Simulation summary

We ran r²SCAN on Ti4FeAu3 (P4/mmm) and found that its a-axis lattice constant is 2.909 Å, its cell length c is 14.90 Å, its mass per unit volume is 11.04 g/cm³, its mean nearest-neighbor separation is 2.738 Å, its smallest first-neighbour distance of iron is 2.540 Å and its longest Fe–neighbour distance in the first coordination sphere is 2.540 Å.
We ran HSE06+D3 on Bi1 Cl1 Se1 (No. 11) and found that its volume is 30.7 Å³ per atom.
When Cd1 Hg3 Se2 Te2 (No. 35) (same cell size and shape as MgHg3Se2Te2) is calculated with r²SCAN, the mean nearest-neighbor separation is 2.703 Å and the average nearest-neighbor distance at the 4-coordinate Cd site is 2.735 Å.
When Al3 Rh5 (No. 65) is calculated with PBEsol, the volume is 13.4 Å³ per atom.